compound	symmetry	case	method	remark	ρ(295 K) of a square wire, w = h = 5 nm [micro-ohm cm]	ρ(295 K) of a square wire, w = h = 10 nm [micro-ohm cm]	ρ(295 K) of a square wire, w = h = 20 nm [micro-ohm cm]
orthorhombic Pd<sub>3</sub>Be	Cmcm	(011)-oriented single crystal, current direction [100], completely diffuse boundary scattering at the surfaces	r2SCAN + a Boltzmann size-effect model	not checked against measurements; its bulk resistivity comes from a calculation that missed its lab check	10.6	7.52	5.78
tetragonal Lu<sub>2</sub>Au<sub>2</sub>In	P4/mbm	(111)-oriented single crystal, current direction [10-1], completely diffuse boundary scattering at the surfaces	RPBE + a Boltzmann size-effect model	not checked against measurements; its bulk resistivity comes from a calculation that missed its lab check; the phonons aren't converged; the lattice has imaginary phonons at 295 K in one or more functionals	97.9	72.2	60.1
α-WB	I41/amd	(001) top surface, current along [100], single crystal with fully diffuse surfaces	r2SCAN + a Boltzmann size-effect model	not checked against measurements; its bulk resistivity comes from a calculation that missed its lab check	31.5	22.3	17.5
Lu2Ni2In	Cmmm	(001) top surface, current along [100], single crystal with fully diffuse surfaces, with the a axis shorter than b	r2SCAN + a Boltzmann size-effect model	not checked against measurements; its bulk resistivity comes from a calculation that missed its lab check	19.3	14.6	12.3